Computed values

NiGe4 (space group No. 125), (101)-oriented surface, t_film = 7.6 Å by HSE06 hybrid DFT → E_vac − EF 4.4 eV
AlTa2, (101) slab, approximately 10 Å thick by r2SCAN meta-GGA → E_vac − EF 4.2 eV
WOF3, vanadium-for-tungsten substitution in a sheet, on 1 of 4 sublattice sites by N12 → E_vac − EF 6.4 eV
In4Ti5 (space group No. 139), (110)-oriented surface, t_film = 14.3 Å by HSE06 hybrid DFT → E_vac − EF 4.5 eV
LaPtGa2, (001) film, about 9 Å thick (on the ordered crystal's own axes) by HISS → E_vac − EF 4.0 eV
InRhY (space group No. 189), (10-10)-oriented surface, t_film = 6.4 Å by DFT-LDA → E_vac − EF 3.1 eV
In5Ag, (110) slab, ca. 9 Å thick, outermost indium exchanged for zinc by vdW-DF2 → E_vac − EF 3.8 eV
Al5Co4Ir (space group No. 123), (101)-oriented surface, t_film = 11.2 Å by r2SCAN meta-GGA → E_vac − EF 4.1 eV
Cu2La2O5 (space group No. 55), (100)-oriented surface, t_film = 10.8 Å by r2SCAN meta-GGA → E_vac − EF 3.4 eV
Mg3Y3Zn2Al (space group P-62m), (10-10) surface, 6.6 Å film by DFT-LDA → E_vac − EF 3.4 eV
Sn6CuCo (space group No. 148), (10-10)-oriented surface, t_film = 8.8 Å by BEEF-vdW → E_vac − EF 4.3 eV
AlCoFe4 (space group No. 123), (110)-oriented surface, t_film = 7.9 Å by r2SCAN+rVV10 → E_vac − EF 4.8 eV
Mg2Ga2Al3 (space group C2/m), (100) surface, 4.7 Å film by GGA-PBEsol → E_vac − EF 4.1 eV
ScCr2Te4 (space group C2/m), (001) surface, 12.2 Å film by HSE06 hybrid DFT → E_vac − EF 5.0 eV
Cu2Sb2Se5, neutral Sb vacancy in a sheet, 36-atom cell by HSE06 hybrid DFT (remark: doubtful) → E_vac − EF 5.8 eV
Al3Ru4Mo (space group No. 139), (100)-oriented surface, t_film = 10.6 Å by GGA-PBEsol → E_vac − EF 4.9 eV
ZnRhCa (space group No. 62), (010)-oriented surface, t_film = 8.7 Å by rMS-RPBEl → E_vac − EF 3.2 eV
Rh2Pd (space group I4/mmm), (100) surface, 8.1 Å film by GGA-PBEsol → E_vac − EF 4.8 eV
ZrNbNiP (space group P21/m), (010) surface, 7.1 Å film by DFT-LDA → E_vac − EF 4.1 eV
Pd4As (space group P-421c), (001) surface, 5.7 Å film by r2SCAN+SOC → E_vac − EF 4.6 eV
Hf3WC4 (space group C2/m), (010) surface, 8.0 Å film by GGA-PBEsol → E_vac − EF 3.6 eV
ZrTe, (110) slab, approximately 10 Å thick by r2SCAN meta-GGA → E_vac − EF 3.9 eV
SbSe2 (space group No. 164), 2D form, 2-layer slab by r2SCAN+D3(BJ) → E_vac − EF 5.4 eV
NiSeS (space group No. 198), (001)-oriented surface, t_film = 14.2 Å by DFT-LDA → E_vac − EF 5.0 eV